First-principles data

With an independent-particle absorption spectrum (r2SCAN, shifted to G0W0's gap), we obtain for antimonic oxide (Sb2O5) (#15) (gap: G0W0, wavelength: 589, thickness: 500) a refractive index at 589 nm of 2.04 and a Δn at 589 nm of 0.068. Experiment gives it a refractive index of 2 (at 589 nm).